Simulation summary

1. Ag-Zn-Ga compound AgZn2Ga (#160), (11-20) surface plane, 8.7 Å film: TM (remark: doubtful) density of states within about 0.2 eV of the Fermi energy 0.318 states/eV per atom
2. V-Ni-Ga compound VNiGa (#107), (110) surface plane, 3.8 Å film: vdW-DF3-opt1 density of states within about 0.2 eV of the Fermi energy 1.177 states/eV per atom
3. Ir-Pt compound Ir5Pt (#65), (010) surface plane, 11.6 Å film: MS-B86bl (remark: doubtful) density of states within about 0.2 eV of the Fermi energy 1.218 states/eV per atom
4. zirconium platinum germanide (Zr2PtGe) (#11), (100) surface plane, 10.2 Å film: HISS density of states within about 0.2 eV of the Fermi energy 0.449 states/eV per atom